Crystal  Space group  Case  Functional  Remark  Result
AlBr4  P-1, triclinic  neutral point defect H_i, supercell size: 30 atoms  HSE06+D3(BJ)  doubtful: differences from other cells or methods may come from unequal k-meshes, smearings or other settings  maximum local spin moment 0.368 μ_B
As3Se2SCl3  R3  -  PBEsol+D3  -  atomic volume 22.2 Å³ per atom
Tl2CSe3  C2/c, monoclinic  -  PET-OMat-S (machine-learned potential)  doubtful: it relaxed to a cell whose proportions differ from the given one's by over 8%  Voigt–Reuss–Hill shear modulus 3.23 GPa; E_VRH 8.16 GPa; largest normal-mode wavenumber at the simulation cell's Brillouin-zone center 762.1 1/cm; ν (Hill average) 0.262; aggregate compressional wave velocity VP 1.312 km s⁻¹; transverse elastic wave velocity in the polycrystal 0.745 km s⁻¹
Al5S8(001) surface  F-43m, cubic  14.7 Å thick layer  HSE  doubtful: it includes the strain energy of another functional's geometry  γ_surf 0.07 J/m^2
Y2Pt3PdGa2  P3m1, trigonal  neutral point defect Y_Pt (next to 3 Ga, 1 Pd, 3 Pt and 4 Y), supercell size: 32 atoms  SCAN+rVV10  -  density of states within about 0.4 eV of the Fermi energy 0.463 states/eV per atom
Ga8Te3S5  P1, triclinic  point defect P_S (site 4 of 5), 1 of 10 replaced  vdW-DF  doubtful  total magnetization of the cell 0.238 μ_B; maximum local spin moment 0.052 μ_B
NiAuSnSb(11-20) surface  P3m1, trigonal  6.2 Å thick layer  r²SCAN  -  theoretical electronic band gap 0.00 eV
NaCl-type yttrium monoselenide(001) surface  -  5.7 Å thick layer  r²SCAN  -  γ_surf 0.42 J/m^2
CaPt3Al2  P6/mmm, hexagonal  -  SevenNet-0 (machine-learned potential)  -  elastic stiffness c44 38.09 GPa; ν (Hill average) 0.365; aggregate compressional wave velocity VP 4.285 km s⁻¹; transverse elastic wave velocity in the polycrystal 1.973 km s⁻¹; θD from elastic constants 252.2 K
LiZrRhSn  F-43m, cubic  point defect Pd_Rh, 1 of 8 replaced  GGA-PBEsol  -  theoretical largest Eg near the Fermi energy 1.232 eV; theoretical energy of the lowest unoccupied state relative to the highest occupied state 0.000 eV
Au2Ag3Zn6(100) surface  C2/m, monoclinic  12.5 Å thick layer  HSE  -  workfunction 4.37 eV
MgPSe3  -  atomically thin sheet  HSE  -  theoretical largest Eg near the Fermi energy 3.088 eV; theoretical energy of the lowest unoccupied state relative to the highest occupied state 3.088 eV
2H-copper aluminum oxide  P6_3/mmc, hexagonal  point defect Ru_Al, 5.56% Ru doping  r²SCAN  -  theoretical largest Eg near the Fermi energy 1.234 eV; theoretical energy of the lowest unoccupied state relative to the highest occupied state 0.750 eV
Ti4Fe(100) surface  I4/m, tetragonal  3.5 Å thick layer  HISS  doubtful: it includes the strain energy of another functional's geometry  γ_surf 2.62 J/m^2
CdZn5S2Se4  P1, triclinic  point defect Ag_Zn (site 5 of 5), 1 of 10 replaced  HSE  doubtful  total magnetization of the cell 0.000 μ_B; maximum local spin moment 0.000 μ_B
high-pressure clinoenstatite (magnesium metasilicate)  -  point defect H_O (4-fold site), 1 of 24 replaced  TM  doubtful: it includes the strain energy of another functional's geometry  ΔE_sub 7.31 eV
Hf4BC3  Pm-3m, cubic  neutral point defect V_Hf (next to 2 B and 4 C), supercell size: 32 atoms, reference: pure elements  r²SCAN  -  formation energy 9.05 eV
SrMg2Zn2Ge2  R-3m  -  r²SCAN  -  density of states within about 0.4 eV of the Fermi energy 0.199 states/eV per atom
BaPdInSn2  -  film, in (100) orientation,, ca. 10 Å thick, in the ordered crystal's own setting  HSE12s+SOC  -  theoretical electronic band gap 0.00 eV
Cs2NaTiF6(110) surface  Fm-3m, cubic  12.3 Å thick layer  GGA-PBEsol  -  workfunction 2.11 eV
Co2Hf3Si4(110) surface  C2/m, monoclinic  14.2 Å thick layer  WC  -  density of states within about 0.2 eV of the Fermi energy 0.641 states/eV per atom
Mg3Cd5Se8  Pm, monoclinic  neutral point defect V_Se (site 4 of 6), supercell size: 32 atoms  r²SCAN  -  average outward relaxation of the first-neighbor shell around the defect -0.237 Å; maximum change in position of a host atom 0.741 Å
chalcopyrite cadmium germanium arsenide  -  point defect Cr_Ge, 25% Cr doping  LDA  -  total magnetization of the cell 2 μ_B; maximum local spin moment 2.099 μ_B
CuInS2 (copper indium sulfide)  Pna2_1, orthorhombic  (010) face, 15.5 Å thick layer  HSE  -  γ_surf 0.43 J/m^2
MgHfAs2  R3m, rhombohedral  point defect Bi_As (site 1 of 2), 1 of 32 replaced  MS1  doubtful: it includes the strain energy of another functional's geometry  ΔE_sub 1.64 eV
NiAs-type aluminum arsenide  P6_3/mmc, hexagonal  point defect Li_Al, 1 of 18 replaced  GGA-PBEsol  doubtful  density of states within about 0.4 eV of the Fermi energy 0.318 states/eV per atom
Ga2SeS  R3m  sheet, 3 layers  r2SCAN+D3(BJ)  -  nearest-neighbor distance averaged over all atoms 2.393 Å; z_max − z_min of the atomic positions 20.48 Å; mean spacing of neighbouring layers 7.906 Å
CrPd4  I4/m  -  HSE  not the ground state  density of states within about 0.2 eV of the Fermi energy 0.626 states/eV per atom; near-EF spin polarization 66.16 %; maximum local spin moment 3.671 μ_B
HfTeSe4  P2/m  sheet, 3 layers  LDA  -  EA 4.94 eV
CaOF  C2/m, monoclinic  point defect N_O, 1 of 8 replaced  MACE-MPA-0 (machine-learned potential)  -  ΔE_sub 2.98 eV
gamma-titanium aluminide  -  point defect Sc_Al, 1 of 16 replaced  HSE  -  density of states within about 0.4 eV of the Fermi energy 0.650 states/eV per atom
Fr4AuCl3  Cmmm  -  r2SCAN+D4  -  theoretical largest Eg near the Fermi energy 3.425 eV; theoretical energy of the lowest unoccupied state relative to the highest occupied state 3.425 eV